Calculated properties

Calculations on hafnium replacing silicon in beta-silicon nitride with r²SCAN yield a Bader charge of the Hf atom in charge state 0 of 2.40 e, a Bader charge of the Hf atom in charge state -1 of 2.13 e, a Bader charge of the Hf atom in charge state -2 of 2.15 e and a Bader charge of the Hf atom in charge state -4 of 2.13 e.
With r²SCAN, we obtain for sodium replacing zinc next to magnesium replacing zinc in wurtzite zinc oxide [P6_3mc, hexagonal] (net charge -1 e) a Bader charge on a single Zn atom at 4.0 Å from the defect centre of 1.27 e, a Bader charge on a single Zn atom at 4.3 Å from the defect centre of 1.27 e, a Bader charge on a single O atom at 4.6 Å from the defect centre of -1.28 e and a mean Bader charge per atom for 2 Zn atoms lying 4.6 Å from the defect center of 1.27 e.
With ωB97X-D3(BJ), we obtain for gaseous Ru(C2H4)(CO)3⁺ (doublet, cation of: tricarbonyl(ethylene)ruthenium) a Ru Hirshfeld charge of 0.38 e, a Hirshfeld partial charge on the coordinated ethylene of 0.22 e, a least positive net Hirshfeld charge on one coordinated CO of 0.12 e, a most positive Hirshfeld charge on a single CO ligand of 0.14 e, an integrated spin density on the Ru atom (Hirshfeld partitioning) of 0.97 and a Hirshfeld spin population on the ethylene ligand of 0.01.
Calculations on Mg substituting for Al at the (101)[010] symmetric tilt grain boundary in θ-CuAl2 (one solute atom per 0.92 nm²) with r²SCAN (remark: not checked against measurements; a lower structure of the clean boundary exists) yield a ΔW_sep per solute atom (Rice-Wang), solute at the most stable site of either fracture surface, negative for embrittlement of -0.03 eV, a ΔW_sep (solute at its lowest-energy fracture-surface site) of -0.01 J m-2 and a solute segregation energy to the free surface of CuAl2, substitutional bulk reference, most favourable site on either fracture surface (negative favours segregation) of -0.32 eV.
Calculations on silicon replacing nitrogen in wurtzite aluminum nitride (charge +1, spin 1, about Cs symmetry, nucleus: Al with 3 N at 1.84 to 1.87 Å and 1 Si at 2.31 Å, 2.31 Å from the atom with the most spin, mean of 2 alike) with r2SCAN on HSE06 geometries yield a ²⁷Al quadrupolar coupling constant of 8.35 MHz and a net unpaired spin inside the atomic Voronoi polyhedron of 0.119 electrons.
Calculations on the molybdenum interstitial in rutile tin dioxide [P4_2/mnm, tetragonal] with r²SCAN yield a Bader charge of the Mo atom in charge state +3 of 1.81 e and a Bader charge of the Mo atom in charge state +2 of 1.74 e.
With HISS, we obtain for interstitial oxygen in low-density amorphous InGaZnO4 (5.24 g/cm³) (at a site where it rests at charge 0 as a peroxide ion, with O bonded to Ga at 1.86 Å, In at 2.18 Å, and O bonded to Zn at 2.02 Å, In at 2.18 Å, Fermi level at the conduction band minimum, against ½O2) (remark: a learned potential made the glass; not checked against measurements, and a related check on crystals missed; a single hole may be bound too weakly; one site in one model) an E_f (q = -1) of -0.12 eV.
With rev-vdW-DF2//r2SCAN+rVV10, we obtain for the reaction Mo(PhEt)2 → C16H19Mo* + H* (by C-H scission, on the surface's metal atoms; Mo(PhEt)2 = bis(ethylbenzene)molybdenum) at a full inhibitor layer of butylphosphonic acid (bound by BuPO3H2 → PC4H10O3* + ½ H2; 5.6 per nm²), less one molecule per cell, on bare (100) face of TiN (1.78 nm² supercell) (remark: not checked against measurements; from a constrained structure, not a true saddle) an ETS relative to the separated reactants of 3.18 eV and an increase in TS energy caused by the inhibitor, relative to the uninhibited surface, each at its best site of 2.99 eV.
Calculations on an O atom (bonded to 4 Zn at 1.93 to 2.08 Å) in amorphous In-Ga-Zn-O (In:Ga:Zn = 1:1:2) (non-defective cell, melt-quench realization 5) with LAK on r2SCAN geometries (remark: such values missed their lab check; a learned potential made the glass) yield a C_Q (e²qQ/h) of ¹⁷O of 1.59 MHz.
Calculations on the 180° domain wall on (21-30) in wurtzite Al0.750Y0.250N (an IDB* with a kink every 2½ cells, whose step moves those kinks, one random arrangement of 216 sites) with r2SCAN+rVV10 yield a unit-cell parameter a in the single-domain state of 3.274 Å and a single-domain lattice parameter c of 5.160 Å.
Calculations on Pca2₁ Hf0.5Zr0.5O2 with 6.25% Y on cation sites, compensated by vacancies on 1.56% of O sites ((001) epitaxial film, biaxial strain of -1%, alloy modelled by one Hf15Zr15Y2O63 SQS, spatially uniform switching where the spacer layers turn polar and the polar layers turn into spacers) with r²SCAN (remark: the same calculation in r2SCAN+rVV10 missed its lab check; real films switch at far lower fields) yield an ideal coercive field from the steepest point of the switching energy profile, forward of 10.5 MV/cm and an intrinsic coercive field from max. dE/dP along the path, backward switching of 8.0 MV/cm.
With LAK on r2SCAN geometries, we obtain for an In atom (bonded to 6 O at 2.12 to 2.38 Å) in amorphous In-Ga-Zn oxide (In:Ga:Zn = 5:1:3) (defect-free, quenched sample 1) (remark: such values missed their lab check, which had only other elements; a learned potential made the glass; the sign means little, as η is near 1) a ¹¹⁵In quadrupole coupling C_Q (eQV_zz/h) of 148 MHz.
With PBEsol on r2SCAN+rVV10 geometries, we obtain for a free-standing (001) film of 6 cation layers cut from antipolar orthorhombic (Pbca) Hf0.5Zr0.5O2 (indexed on a 10.0 × 5.2 × 5.1 Å cell, Hf and Zr in alternate planes, with 5 H2O taken up on each face per 53 Å² cell) (remark: not checked against measurements) a relative energy ΔE taking the bulk m-phase (P21/c) and isolated H2O at 0 K as zero of -91.5 meV per cation and an E(parent bulk) − E(monoclinic P21/c bulk) of 41.1 meV per cation.
Calculations on substitutional silver in molybdenum (Mo) [Im-3m, cubic] with r²SCAN yield an Ag Bader charge of -0.61 e, a magnetic moment on the Ag atom of 0.0 Bohr magnetons, an Ω_rel of 1.1 Å³ and a closest Ag-Mo contact of 2.79 Å.
Calculations on a freestanding (100)-oriented film of θ-phase Al2O3 (C2/m, 6 cation layers thick) (Miller indices referred to a 11.8 × 2.9 × 5.6 Å cell, 2×1 surface cell, 2 H2O adsorbed per 33 Å² cell on each surface) with r2SCAN+rVV10 (remark: not checked against measurements) yield an energy with respect to the bulk α phase (corundum, R-3c) and gas-phase H2O at 0 K of 98.6 meV per cation and an energy of the crystal that it was cut from relative to the bulk α (corundum, R-3c) phase of 76.9 meV per cation.
With HSE, we obtain for vanadium (V, which isn't a vacancy) on Si's site in α-quartz SiO2 [P3221] (net spin 0 μB at charge +1 and 1 μB at charge 0) a generalized coordinate change ΔQ, charge states +1/0 of 1.80 amu^½ Å and a peak atomic displacement for the +1/0 charge-state pair of 0.19 Å.
With HISS, we obtain for substitutional N at the O site in a-InGaZnO with In:Ga:Zn = 2:1:3 (O site coordinated by one Ga (1.86 Å), two Zn (1.99, 2.07 Å) and one In (2.24 Å) in the pristine host, Fermi level at CBM, relative to ½N2 and ½O2) (remark: a learned potential made the glass; not checked against measurements, and a related check on crystals missed; one site in one model) an E_f (q = +1) of 6.49 eV and an E_f (q = -1) of 3.16 eV.
With CCSD(T)//ωB97X-D3(BJ), we obtain for the electron-impact fragmentation of AlH(CF3) gas into the positive ion AlH⁺ and the negative ion CF3⁻ (remark: not checked against measurements) a minimum energy thermochemically required for the reaction at 0 K of 8.38 eV.
Calculations on the gas-phase ion-pair formation e⁻ + CoCl2(PMe3) → CoCl2⁻ + PMe3⁺ + e⁻ with B2GP-PLYP-D3(BJ)//ωB97X-D3(BJ) (remark: not checked against measurements; spin-contaminated) yield a minimum energy thermochemically required for the reaction at 0 K of 6.35 eV.
Calculations on the nitrogen interstitial in monoclinic zirconia [P2_1/c, monoclinic] (charge 0, spin 1/2, about C1 symmetry, nucleus: Zr with 7 O at 2.08 to 2.32 Å and 1 N at 2.22 Å, 2.22 Å from the atom with the most spin) with r2SCAN on HSE06 geometries (remark: this charge is never the stable one; the isotropic part is numerically unsure by about 3 MHz; the isotropic part lacks core polarization; in a test radical the isotropic part was over 25% off the all-electron value) yield an isotropic ⁹¹Zr HFCC of 6.87 MHz.
Calculations on the pre-reaction adduct HCl·Si(O)(OSiH3)2 that goes on to form SiCl(OH)(OSiH3)2 in the gas phase (singlet; second reactant: a molecular model of a silanone, which is an Si=O; surface modeled: silica) with PBE0-D3(BJ)//ωB97X-D3(BJ) (remark: not checked against measurements) yield a H − H(separated reactants) at 298 K of -45.4 kJ/mol.
With ωB97M-V/SMD//B3LYP-D4, we obtain for the third intermediate in the aqueous cleavage of the Si-O bond of SiF3-OSi(NH2)3 (a cluster model of silicon oxynitride) by HF2⁻ (3 further explicit waters, etchant at 1 mol/L, associative path; at this point: adduct) a Wiberg bond index (WBI) for the Si-O bond to the departing group of 0.56, an intrinsic atomic orbital partial charge on the central silicon atom of 1.97 e and an IAO charge on the leaving O of -1.03 e.
With r2SCAN+rVV10, we obtain for a surface Si atom (bonded to Cl and 2 Si, and to C of the adsorbate; 1.7 Å below the adsorbate-free surface's top heavy atom) beside reacted acetone (inserted into a surface Si-Si bond) on Cl–Si(100)(2×1) with one Si–Cl bond per dimer atom (coverage 0.85 × 10¹⁴ cm⁻²) (remark: other products may be lower) a r(Si-Cl) of 2.06 Å, a shortest Si-Si bond distance of 2.33 Å, a longest Si-Si bond distance of 2.41 Å and a Si–C bond length to the adsorbate of 1.90 Å.
With scalar-relativistic PBE0, we obtain for a neutral Pd atom interacting with a neutral Ba atom in vacuum (different orbitals for different spins, lowest state found) (remark: unlike r2SCAN's) a net number of unpaired spins at a separation of 0.7 Å of 4.
Calculations on the reaction Al(CH3)3* → Al(CH3)2* + CH3* on Al/Ni-terminated NiAl(110) precovered with 8.5 CO per nm² (surface cell area 0.94 nm²) with harmonic transition-state theory on optB88-vdW//rev-vdW-DF2 (remark: the same calculation in rev-vdW-DF2 missed its lab check on clean surfaces' barriers; the barrier may be far too high, as the top wasn't joined to the reactant; any barrier to entering the layer is left out; no saddle, as the path falls straight to the products) yield a log10 of the reactive sticking probability at 300 °C, assuming no blocking by the layer of -4.5.
Calculations on GeCl4 on 2×1-reconstructed Si0.5Ge0.5(100) with both atoms of each dimer capped by one H (intact molecule, surface coverage 0.82 nm^-2) with RPBE-D3//r2SCAN+rVV10 (remark: not checked against measurements; one random arrangement of the alloy; at best metastable, as a reacted form is lower in r2SCAN+rVV10) yield a binding energy to the surface (negative if bound) of -0.33 eV.
With r2SCAN on HSE06 geometries, we obtain for the hydrogen interstitial next to the hydrogen interstitial in rocksalt magnesium oxide (charge -1, spin 1/2, about D2h symmetry, nucleus: Mg with 2 H at 1.76 Å and 4 O at 2.03 to 2.14 Å, 1.76 Å from the atom with the most spin, mean of 2 alike) (remark: this charge is never the stable one; the isotropic part lacks core polarization) an isotropic hyperfine constant a(²⁵Mg) of 6.72 MHz and a ²⁵Mg axial hyperfine parameter b (A∥ = a + 2b) of -0.56 MHz.
With scalar-relativistic PBE0, we obtain for a neutral C atom interacting with a neutral Br atom in vacuum (lowest-lying state found, central collision (b = 0), energy in the centre-of-mass frame) (remark: not checked against measurements) a minimum internuclear distance at a collision energy of 1 eV of 1.374 Å, a minimum internuclear distance at a collision energy of 3 eV of 1.320 Å, a minimum internuclear distance at a collision energy of 10 eV of 1.201 Å, a minimum internuclear distance at a collision energy of 30 eV of 1.036 Å, a minimum internuclear distance at a collision energy of 100 eV of 0.807 Å and a minimum internuclear distance at a collision energy of 300 eV of 0.578 Å.
With r2SCAN+rVV10, we obtain for an O atom (bonded to C, and to Ru of the surface; one of 3 alike) of intact adsorbed tricarbonyl(1,3-cyclohexadiene)ruthenium on bare (110) face of RuAl (coverage 1.00 × 10¹⁴ cm⁻²) a r(O-C) of 1.24 Å, an O–Ru(surf) bond length of 2.23 Å and a height above the topmost non-hydrogen atom of the adsorbate-free surface of 2.2 Å.
With rev-vdW-DF2, we obtain for an ordered monolayer of the thiol C6H5F9S (R-SH → RS* + ½ H2, R = 1H,1H,2H,2H-perfluorohexyl) on bare W(110) (2.36 molecules per nm², 1 per cell) (remark: this kind of calculation missed its lab check) a film thickness from the topmost atom of the uncoated substrate to the topmost atom of the monolayer, ignoring hydrogen of 7.7 Å.
Calculations on CaAu4Cd2 [I4/mmm, tetragonal] (r2SCAN lattice parameters and atomic positions) with r2SCAN + SOC yield a ρλ along the a axis at constant λ of 16.1 ×10⁻¹⁶ Ω m², a c-axis ρ₀λ figure of merit in the constant-mean-free-path approximation of 19.4 ×10⁻¹⁶ Ω m² and a resistivity scaling figure of merit ρλ (constant-λ approximation, from orientation-averaged σ) of 17.1 ×10⁻¹⁶ Ω m².
With transition-state theory on ωB97M(2)//PBE0-D3(BJ), we obtain for the gas-phase reaction Ga(OMe)3 → GaH(OMe)2 + HCHO (remark: not checked against measurements) a log10 of the first-order rate coefficient at the high-pressure limit, in s⁻¹, at 200 °C of -6.5, a log10 of the first-order rate coefficient at the high-pressure limit, in s⁻¹, at 300 °C of -3.0 and a log10 of the first-order rate coefficient at the high-pressure limit, in s⁻¹, at 400 °C of -0.5.